First-principles data

At the r2SCAN+SOC level, mobile holes (h⁺) in CoSb₃ skutterudite (remark: The undoped crystal's own electrons and holes change the coefficient by 10 μV/K or more up to 10¹⁸ per cm³ at 600 K and up to 10¹⁹ at 900 K, and the second set's often at heavier doping and lower temperature too. Those values hang on the gap, and on giving electrons and holes the same relaxation time. HSE06 gives these bands a gap of 0.65 eV) shows a Seebeck coefficient at 600 K and a carrier concentration of 1e+18 cm⁻³ of 277 uV/K, a Seebeck coefficient at 600 K and a carrier concentration of 1e+19 cm⁻³ of 176 uV/K, a Seebeck coefficient at 600 K and a carrier concentration of 1e+20 cm⁻³ of 141 uV/K and a Seebeck coefficient at 600 K and a carrier concentration of 1e+21 cm⁻³ of 94 uV/K.
According to HSE06+SOC, mobile holes (h⁺) in O₈PtS₂ (C2/m) (remark: The holes are so heavy that they may hop rather than move in bands, which the calculation assumes) has a Seebeck coefficient at 600 K and a carrier concentration of 1e+18 cm⁻³ of 810 uV/K, a Seebeck coefficient at 600 K and a carrier concentration of 1e+19 cm⁻³ of 612 uV/K, a Seebeck coefficient at 600 K and a carrier concentration of 1e+20 cm⁻³ of 413 uV/K and a Seebeck coefficient at 600 K and a carrier concentration of 1e+21 cm⁻³ of 208 uV/K.
According to HSE06+SOC, negative charge carriers (e⁻) in BiO₃Y (Pnma) has a Seebeck coefficient at 600 K and a carrier concentration of 1e+18 cm⁻³ of -745 uV/K, a Seebeck coefficient at 600 K and a carrier concentration of 1e+19 cm⁻³ of -547 uV/K, a Seebeck coefficient at 600 K and a carrier concentration of 1e+20 cm⁻³ of -349 uV/K and a Seebeck coefficient at 600 K and a carrier concentration of 1e+21 cm⁻³ of -156 uV/K.
At the r2SCAN+SOC level, mobile holes (h⁺) in MgO₃Pt (R3c) (remark: The undoped crystal's own electrons and holes change the coefficient by 10 μV/K or more up to 10¹⁸ per cm³ at 900 K, and the second set's often at heavier doping and lower temperature too. Those values hang on the gap, and on giving electrons and holes the same relaxation time. r2SCAN usually makes a gap too narrow. HSE06 gives these bands a gap of 2.71 eV) shows a Seebeck coefficient at 600 K and a carrier concentration of 1e+18 cm⁻³ of 777 uV/K, a Seebeck coefficient at 600 K and a carrier concentration of 1e+19 cm⁻³ of 579 uV/K, a Seebeck coefficient at 600 K and a carrier concentration of 1e+20 cm⁻³ of 381 uV/K and a Seebeck coefficient at 600 K and a carrier concentration of 1e+21 cm⁻³ of 189 uV/K.